| Formula | Symmetry | System | Method | Remark | Result |
|---|---|---|---|---|---|
| Cu<sub>3</sub>AuAg<sub>2</sub>Zn<sub>8</sub> | No. 6 | at a pressure of 2.5 GPa | r2SCAN | doubtful: the cell's symmetry or starting geometry may have kept it from a lower structure | N(E) within ~0.4 eV of E<sub>F</sub> 0.215 states/eV per atom |
| NbW<sub>3</sub>S<sub>4</sub>Se<sub>4</sub> | No. 44 | uniaxial [001] strain of +3%, laterally clamped | HSEsol | - | N(E) within ~0.4 eV of E<sub>F</sub> 0.237 states/eV per atom |
| Co<sub>4</sub>Si | No. 87 | FM spin arrangement | WC | - | N(E) within ~0.4 eV of E<sub>F</sub> 1.306 states/eV per atom; spin polarisation in the vicinity of the Fermi level -42.61 %; maximum local spin moment 1.186 Bohr magnetons |
| SnTa2TiO8 | P2/m | at 7.5 GPa | MS-PBEl | - | N(E) within ~0.4 eV of E<sub>F</sub> 0.265 states/eV per atom; spin polarisation in the vicinity of the Fermi level 43.85 %; maximum local spin moment 0.736 Bohr magnetons |
| SnSTe | No. 8 | - | rVV10 | - | N(E) within ~0.4 eV of E<sub>F</sub> 0.320 states/eV per atom |
| Nb<sub>2</sub>NiAl<sub>3</sub> | No. 194 | -2.4% (10-10) biaxial strain | HSE06 | - | N(E) within ~0.4 eV of E<sub>F</sub> 0.278 states/eV per atom |
| Mg5SnSe4Te2 | Pmm2 | - | PBEsol | - | N(E) within ~0.4 eV of E<sub>F</sub> 0.226 states/eV per atom |
| MgCdY6In4 | P4/mmm | - | MS-PBEl | - | N(E) within ~0.4 eV of E<sub>F</sub> 0.611 states/eV per atom |
| ZrCr6Ge6 | P6/mmm | -1.5% uniaxial strain along [0001] | MS-PBEl | - | N(E) within ~0.4 eV of E<sub>F</sub> 0.707 states/eV per atom |
| Ta<sub>2</sub>WMoCo<sub>8</sub> | No. 156 | - | HSE06 | - | N(E) within ~0.4 eV of E<sub>F</sub> 0.484 states/eV per atom; spin polarisation in the vicinity of the Fermi level -14.02 %; maximum local spin moment 2.235 Bohr magnetons |
| Hf<sub>4</sub>WSe<sub>8</sub>Te<sub>2</sub> | No. 156 | - | TM | - | N(E) within ~0.4 eV of E<sub>F</sub> 0.299 states/eV per atom |
| Hf<sub>3</sub>Nb<sub>4</sub>N<sub>7</sub> | No. 12 | - | r2SCAN | - | N(E) within ~0.4 eV of E<sub>F</sub> 0.214 states/eV per atom; isotropic shear modulus μ (Hill approximation) 153.5 GPa; Hill Young's modulus E<sub>H</sub> 389.0 GPa; Hill-averaged Poisson ratio 0.267; speed of sound (longitudinal, polycrystalline) 6.751 km/s; aggregate shear-wave velocity V<sub>S</sub> 3.804 km/s |
| Ga<sub>4</sub>Al<sub>4</sub>N<sub>5</sub>As<sub>3</sub> | No. 156 | - | PBEsol | - | N(E) within ~0.4 eV of E<sub>F</sub> 0.203 states/eV per atom |
| MgZn<sub>2</sub>Se<sub>3</sub> | No. 164 | - | PBEsol | - | N(E) within ~0.4 eV of E<sub>F</sub> 0.272 states/eV per atom |
| Pd5Al | Pmmn | - | HSE06 | - | N(E) within ~0.4 eV of E<sub>F</sub> 0.578 states/eV per atom |
| HfTi<sub>3</sub>Se<sub>8</sub> | No. 12 | - | r2SCAN | - | N(E) within ~0.4 eV of E<sub>F</sub> 0.197 states/eV per atom |
| Co<sub>2</sub>Ni<sub>3</sub>Cu<sub>2</sub>Al<sub>7</sub> | No. 38 | -1% (010) biaxial strain | r2SCAN | - | N(E) within ~0.4 eV of E<sub>F</sub> 0.358 states/eV per atom; elastic strain energy 2.845 meV per atom; direction-averaged in-plane stress σ<sub>ip</sub> (positive for tension) -3.905 GPa |
| Nb<sub>4</sub>Ge<sub>2</sub>BC | No. 149 | - | LDA | - | N(E) within ~0.4 eV of E<sub>F</sub> 0.421 states/eV per atom |
| Fe4Co3PdB4 | Amm2 | +5.4% shear strain between [100] and [010] | PBEsol | - | N(E) within ~0.4 eV of E<sub>F</sub> 0.898 states/eV per atom; spin polarisation in the vicinity of the Fermi level -31.50 %; maximum local spin moment 1.864 Bohr magnetons; elastic strain energy 9.541 meV per atom; shear stress 6.317 GPa |
| Sc6Co2Ru3 | Immm | - | r2SCAN | - | N(E) within ~0.4 eV of E<sub>F</sub> 0.619 states/eV per atom; isotropic shear modulus μ (Hill approximation) 44.36 GPa; Hill Young's modulus E<sub>H</sub> 118.5 GPa; Hill-averaged Poisson ratio 0.336; speed of sound (longitudinal, polycrystalline) 5.424 km/s; aggregate shear-wave velocity V<sub>S</sub> 2.699 km/s |
| Zr<sub>2</sub>Nb<sub>2</sub>Cr<sub>6</sub>CoNi | No. 10 | in the Ta<sub>2</sub>Nb<sub>2</sub>Cr<sub>6</sub>CoNi lattice | SCAN+rVV10 | - | N(E) within ~0.4 eV of E<sub>F</sub> 1.159 states/eV per atom |
| LaB<sub>2</sub>C | No. 166 | - | PBEsol | - | N(E) within ~0.4 eV of E<sub>F</sub> 0.303 states/eV per atom; isotropic shear modulus μ (Hill approximation) 102.9 GPa; Hill Young's modulus E<sub>H</sub> 250.7 GPa; c<sub>11</sub> 336.2 GPa; c<sub>12</sub> 66.94 GPa; c<sub>13</sub> 73.14 GPa |
| HfTaTeSSe<sub>2</sub> | No. 12 | - | r2SCAN+D3(BJ) | - | N(E) within ~0.4 eV of E<sub>F</sub> 0.368 states/eV per atom |
| Nb4Mo2Si3Ge | Amm2 | - | PBEsol | - | N(E) within ~0.4 eV of E<sub>F</sub> 0.637 states/eV per atom |